{"compound": "W2MoSiC4", "space_group": "P3m1", "method": "PBEsol", "density of electronic states g(E) within roughly 0.2 eV on either side of the Fermi level [states/eV per atom]": 0.482, "Voigt–Reuss–Hill shear modulus [GPa]": 58.24, "modulus of elasticity (Hill average) [GPa]": 161.9, "elastic stiffness c11 [GPa]": 321.7, "elastic stiffness c12 [GPa]": 181.8, "elastic stiffness c13 [GPa]": 193.4}
{"compound": "Au3InAl2", "space_group": "P4/mmm", "method": "HSE06", "density of electronic states g(E) within roughly 0.2 eV on either side of the Fermi level [states/eV per atom]": 0.319}
{"compound": "Ca2AuCu3", "space_group": "Cm", "system": "on the lattice of Ca2AuZn3", "method": "HSEsol+SOC", "density of electronic states g(E) within roughly 0.2 eV on either side of the Fermi level [states/eV per atom]": 0.339}
{"compound": "W5Ag", "space_group": "Cmmm", "method": "PBEsol", "density of electronic states g(E) within roughly 0.2 eV on either side of the Fermi level [states/eV per atom]": 0.897, "direction-averaged ω_p [eV]": 4.364, "ρ_0λ averaged over transport directions [10⁻¹⁶ Ω m²]": 11.26}
{"compound": "Heusler ScCu2In", "space_group": "#225", "system": "-1% biaxial strain in the (001) plane", "method": "r2SCAN", "density of electronic states g(E) within roughly 0.2 eV on either side of the Fermi level [states/eV per atom]": 0.347, "average Fermi velocity [10⁵ m/s]": 6.199, "E(ε) − E(0) [meV per atom]": 1.423, "mean in-plane stress σ_∥ (positive = tensile) [GPa]": -1.348}
{"compound": "MgCaPt2Al2", "space_group": "#164", "method": "r²SCAN+rVV10", "density of electronic states g(E) within roughly 0.2 eV on either side of the Fermi level [states/eV per atom]": 0.373}
{"compound": "LaPtIn3", "space_group": "#107", "system": "-2% biaxial strain in the (001) plane", "method": "r2SCAN", "density of electronic states g(E) within roughly 0.2 eV on either side of the Fermi level [states/eV per atom]": 0.424, "E(ε) − E(0) [meV per atom]": 3.265, "mean in-plane stress σ_∥ (positive = tensile) [GPa]": -1.322}
{"compound": "VWP2", "space_group": "#164", "method": "HSE06", "density of electronic states g(E) within roughly 0.2 eV on either side of the Fermi level [states/eV per atom]": 0.348, "average Fermi velocity [10⁵ m/s]": 5.182}
{"compound": "HfV3P2", "space_group": "#107", "method": "HISS", "density of electronic states g(E) within roughly 0.2 eV on either side of the Fermi level [states/eV per atom]": 0.411}
{"compound": "Au4Co3", "space_group": "I4/mmm", "method": "PBEsol", "density of electronic states g(E) within roughly 0.2 eV on either side of the Fermi level [states/eV per atom]": 1.055, "near-E_F spin polarization [%]": -70.00, "Voigt–Reuss–Hill shear modulus [GPa]": 46.16, "modulus of elasticity (Hill average) [GPa]": 127.8, "elastic stiffness c11 [GPa]": 260.3, "elastic stiffness c12 [GPa]": 139.9}
{"compound": "RhSn2", "space_group": "Fm-3m", "method": "HISS", "density of electronic states g(E) within roughly 0.2 eV on either side of the Fermi level [states/eV per atom]": 0.296, "average Fermi velocity [10⁵ m/s]": 10.47, "Voigt–Reuss–Hill shear modulus [GPa]": 34.05, "modulus of elasticity (Hill average) [GPa]": 93.62, "elastic stiffness c11 [GPa]": 174.5, "elastic stiffness c12 [GPa]": 99.70}
{"compound": "Fe2Co", "space_group": "I4/mmm", "system": "at 16 GPa", "method": "HSE06", "density of electronic states g(E) within roughly 0.2 eV on either side of the Fermi level [states/eV per atom]": 0.235, "near-E_F spin polarization [%]": -4.78, "maximum local spin moment [Bohr magnetons]": 3.089}
{"compound": "ZrFe4Au", "space_group": "#216", "method": "r2SCAN", "density of electronic states g(E) within roughly 0.2 eV on either side of the Fermi level [states/eV per atom]": 0.451, "near-E_F spin polarization [%]": -21.15, "maximum local spin moment [Bohr magnetons]": 2.652}
{"compound": "LaHg3Al", "space_group": "#107", "system": "-0.5% biaxial strain in the (001) plane", "method": "r2SCAN", "density of electronic states g(E) within roughly 0.2 eV on either side of the Fermi level [states/eV per atom]": 0.396, "E(ε) − E(0) [meV per atom]": 0.350, "mean in-plane stress σ_∥ (positive = tensile) [GPa]": -0.456}
{"compound": "RbTcF6", "space_group": "Fm-3m", "system": "+3% biaxial strain in the (110) plane", "method": "r2SCAN", "remark": "doubtful: the average over energy may be far from the value at the Fermi level itself, and can even change the other way", "density of electronic states g(E) within roughly 0.2 eV on either side of the Fermi level [states/eV per atom]": 2.081}
{"compound": "Ni3Ga2Al", "space_group": "#123", "method": "r2SCAN", "density of electronic states g(E) within roughly 0.2 eV on either side of the Fermi level [states/eV per atom]": 0.416, "direction-averaged ω_p [eV]": 6.928, "intraband plasma energy for polarisation parallel to the basal plane [eV]": 7.081, "unscreened plasma frequency along c [eV]": 6.612, "ρ_0λ averaged over transport directions [10⁻¹⁶ Ω m²]": 7.692, "basal-plane resistivity scaling figure of merit (ρ_0λ) [10⁻¹⁶ Ω m²]": 7.468}
{"compound": "Rh3Si", "space_group": "#123", "method": "HSE06", "density of electronic states g(E) within roughly 0.2 eV on either side of the Fermi level [states/eV per atom]": 0.295, "near-E_F spin polarization [%]": -6.08, "maximum local spin moment [Bohr magnetons]": 1.621}
{"compound": "In4AlNSb4", "space_group": "R3m", "method": "HSE06", "density of electronic states g(E) within roughly 0.2 eV on either side of the Fermi level [states/eV per atom]": 0.111}
{"compound": "SiC (carborundum)", "space_group": "#44", "method": "LDA", "remark": "doubtful", "density of electronic states g(E) within roughly 0.2 eV on either side of the Fermi level [states/eV per atom]": 0.046}
{"compound": "MnCo", "space_group": "#221", "system": "+3.6% biaxial strain in the (110) plane", "method": "r2SCAN", "density of electronic states g(E) within roughly 0.2 eV on either side of the Fermi level [states/eV per atom]": 0.803, "average Fermi velocity [10⁵ m/s]": 3.422, "near-E_F spin polarization [%]": 75.91, "maximum local spin moment [Bohr magnetons]": 3.163, "E(ε) − E(0) [meV per atom]": 33.29, "mean in-plane stress σ_∥ (positive = tensile) [GPa]": 11.85}
{"compound": "NiPtCu8", "space_group": "#83", "system": "+1.6% biaxial strain in the (001) plane, other dimensions held", "method": "HSE06", "remark": "doubtful", "density of electronic states g(E) within roughly 0.2 eV on either side of the Fermi level [states/eV per atom]": 0.293}
{"compound": "Mg2HfZn6", "space_group": "#191", "method": "HSE06", "density of electronic states g(E) within roughly 0.2 eV on either side of the Fermi level [states/eV per atom]": 0.394}
{"compound": "Li3Ga", "space_group": "#225", "system": "-1.2% biaxial strain in the (110) plane", "method": "r2SCAN", "density of electronic states g(E) within roughly 0.2 eV on either side of the Fermi level [states/eV per atom]": 0.369, "average Fermi velocity [10⁵ m/s]": 8.654, "E(ε) − E(0) [meV per atom]": 0.927, "mean in-plane stress σ_∥ (positive = tensile) [GPa]": -0.856}
{"compound": "SnSTe", "space_group": "#12", "system": "+1.6% biaxial strain in the (100) plane, other dimensions held", "method": "r²SCAN+rVV10", "density of electronic states g(E) within roughly 0.2 eV on either side of the Fermi level [states/eV per atom]": 0.152, "E(ε) − E(0) [meV per atom]": 5.143, "mean in-plane stress σ_∥ (positive = tensile) [GPa]": 1.741}
{"compound": "Zr2N", "space_group": "P42/mnm", "method": "MN15-L", "density of electronic states g(E) within roughly 0.2 eV on either side of the Fermi level [states/eV per atom]": 0.482}
{"compound": "MoSiB4", "space_group": "#191", "system": "on the lattice of MoAlB4", "method": "WC", "density of electronic states g(E) within roughly 0.2 eV on either side of the Fermi level [states/eV per atom]": 0.497}
{"compound": "Y2CuAu", "space_group": "#225", "method": "HSE06", "density of electronic states g(E) within roughly 0.2 eV on either side of the Fermi level [states/eV per atom]": 0.430, "average Fermi velocity [10⁵ m/s]": 5.606}
{"compound": "MoPt", "space_group": "P4/nmm", "method": "PBEsol", "density of electronic states g(E) within roughly 0.2 eV on either side of the Fermi level [states/eV per atom]": 0.589, "average Fermi velocity [10⁵ m/s]": 5.549, "direction-averaged ω_p [eV]": 6.460, "intraband plasma energy for polarisation parallel to the basal plane [eV]": 7.192, "unscreened plasma frequency along c [eV]": 4.663, "ρ_0λ averaged over transport directions [10⁻¹⁶ Ω m²]": 8.191}
{"compound": "ScRhAu2", "space_group": "#123", "system": "+3% uniaxial strain along [110], other dimensions held", "method": "HSE06", "density of electronic states g(E) within roughly 0.2 eV on either side of the Fermi level [states/eV per atom]": 0.112, "E(ε) − E(0) [meV per atom]": 8.700, "longitudinal stress in uniaxial tension (+) or compression (−) [GPa]": 5.229}
{"compound": "MgCdCu", "space_group": "#129", "method": "r2SCAN", "density of electronic states g(E) within roughly 0.2 eV on either side of the Fermi level [states/eV per atom]": 0.236, "direction-averaged ω_p [eV]": 7.749, "intraband plasma energy for polarisation parallel to the basal plane [eV]": 7.777, "unscreened plasma frequency along c [eV]": 7.694, "ρ_0λ averaged over transport directions [10⁻¹⁶ Ω m²]": 10.58, "basal-plane resistivity scaling figure of merit (ρ_0λ) [10⁻¹⁶ Ω m²]": 10.42}
{"compound": "Cu2SnS3 (dicopper tin trisulfide)", "space_group": "#44", "system": "at 6 GPa", "method": "r2SCAN", "density of electronic states g(E) within roughly 0.2 eV on either side of the Fermi level [states/eV per atom]": 0.025}
{"compound": "Zr3SSeTe4", "space_group": "#156", "system": "+2% biaxial strain in the (0001) plane, other dimensions held", "method": "r²SCAN+rVV10", "density of electronic states g(E) within roughly 0.2 eV on either side of the Fermi level [states/eV per atom]": 0.117, "E(ε) − E(0) [meV per atom]": 6.980, "mean in-plane stress σ_∥ (positive = tensile) [GPa]": 2.018}